conversion of Ta(NH3)Cl4* to Ta(HCl)(NH2)Cl3* on N-terminated ε-TaN(10-11); r2SCAN+rVV10//rev-vdW-DF2 (remark: this method puts whole depositions too far uphill); reaction energy (each species adsorbed separately): 1.01 eV
the reaction CH2CCO* → CH2C* + CO* on Rh(111); rev-vdW-DF2 (remark: not checked against measurements); reaction energy (each species adsorbed separately): -1.23 eV
reaction Al(C2H5)(Cp)* → Al(C2H5)* + (Cp)* on Al-terminated RuAl(100); RPBE//rev-vdW-DF2 (remark: this method puts whole depositions too far uphill); reaction energy (each species adsorbed separately): 0.08 eV
amorphous SiO2 with 4.1 OH/nm², reaction [C4H10O3P]* + Ru(PhEt)(Et-chd) → [C4H10O3P]Ru(PhEt)* + Et-chd (Ru(PhEt)(Et-chd) = (1-ethyl-1,4-cyclohexadiene)(ethylbenzene)ruthenium) at a full inhibitor layer of butylphosphonic acid (bound by BuPO3H2 + OH* → PC4H10O3* + H2O; 3.4 per nm²), lateral cell area: 1.45 nm²; HSE06-D3(BJ)//r2SCAN+rVV10 (remark: not checked against measurements; one patch of a glass that a learned potential made; the slab has a lower form); reaction energy (from the separated reactants to the separated products): 2.65 eV
the reaction C2H4* → 2 CH2* on Si-terminated Mo5Si3(110); optB88-vdW//rev-vdW-DF2 (remark: not checked against measurements); reaction energy (each species adsorbed separately): 0.33 eV
clean monoclinic HfO2(-111) surface, etch step HCl(g) → Cl (on 1 Hf) + H (on 1 O) (HCl splitting its H-Cl bond, starting over Hf and O), lateral cell area of 1.31 nm²; rev-vdW-DF2//r2SCAN+rVV10 (remark: not checked against measurements); reaction energy (from the separated reactants to the product): -1.88 eV
dissociation step *CH3CH → *CH3 + *CH on the (10-11) facet of Ru; rev-vdW-DF2 (remark: not checked against measurements); reaction energy (each species adsorbed separately): -0.94 eV
reaction Ni(EtCp)2* → Ni(cyclo[C(CHCH3)CHCHCHCH])(EtCp)* + H* on Si-terminated NiSi2(111); optB88-vdW//rev-vdW-DF2 (remark: this method puts whole depositions too far uphill); reaction energy (each species adsorbed separately): -0.35 eV
the reaction CH3C(CH2)N* → CH3C(CH)N* + H* on Mo(111); optB88-vdW//rev-vdW-DF2 (remark: not checked against measurements); reaction energy (each species adsorbed separately): -0.63 eV
the reaction TiCl4* + SiH3* → TiCl3* + SiH3Cl* on Si-terminated TiSi(210) (axes b < c < a); rev-vdW-DF2 (remark: this method puts whole depositions too far uphill); reaction energy (each species adsorbed separately): 0.07 eV
vitreous Si4O5N2, reaction Si-N + NH3 → Si-NH2 + H-N of one molecule with one Si-N bond, at one Si–N bond (1.81 Å) chosen for its low-lying transition state, where the attacked Si has 2 O and 2 N neighbors and the leaving N has 3 Si, at 86° and 150° to the bond; rev-vdW-DF2 on r2SCAN+rVV10 geometries (remark: the same calculation in r2SCAN+rVV10 missed its lab check on reaction energies; a learned potential made the glass); reaction energy (from the free gas and the empty glass, negative if favourable): -0.16 eV
AlN(10-10) fully covered by NH2 on the top Al sites and H on the top N sites, one per site, reaction N-H* + N-AlMe(OiPr)* → (N)2Al(OiPr)* + CH4 (later ligand exchange; following N-H* + AlMe2(OiPr) → N-AlMe(OiPr)* + CH4; the grafted Al is bonded to one N and one NH2 of the surface), 0.93 nm² slab cell; rev-vdW-DF2//r2SCAN+rVV10 (remark: not checked against measurements; may be largely strain); reaction energy (to the separated products): 0.43 eV; reaction energy (to the adsorbed products, before desorption): 0.26 eV; desorption energy of the gaseous product: 0.16 eV
splitting of Al(CH3)2BrCl* into Al(CH3)BrCl* and CH3* on Al-terminated γ-TiAl(110); optB88-vdW//rev-vdW-DF2 (remark: this method puts whole depositions too far uphill); reaction energy (each species adsorbed separately): -0.12 eV
elementary step AlBrI* + * → AlBr* + I* on Al3Ti(110) with Al termination; rev-vdW-DF2 (remark: this method puts whole depositions too far uphill); reaction energy (each species adsorbed separately): 0.28 eV
clean (111) facet of Cu, reaction Ru(dmbd)(CO)3 → Ru(dmbd)(CO)2* + CO* (Ru(dmbd)(CO)3 = tricarbonyl(2,3-dimethylbutadiene)ruthenium) at a full inhibitor layer of ethanol (bound by EtOH → C2H5O* + ½ H2; 4.7 per nm²), less one molecule per cell,, lateral cell area: 1.48 nm²; optB88-vdW//r2SCAN+rVV10 (remark: not checked against measurements; the inhibitors move aside, over an unknown barrier); reaction energy (from the separated reactants to the adsorbed products): 0.15 eV
the reaction CoCp(CO)* → Co(Cp)* + CO* on Co(0001); r2SCAN+rVV10//rev-vdW-DF2 (remark: this method puts whole depositions too far uphill); reaction energy (each species adsorbed separately): 0.20 eV